rVV10 run on C₄H₆AuF₆N₂P in Pa3̄ finished: electron effective mass m* = 1.77 m₀
GGA-PBEsol run on Li8 O8 Sn1 Ti1 in Amm2 finished: electron effective mass m* = 0.74 m₀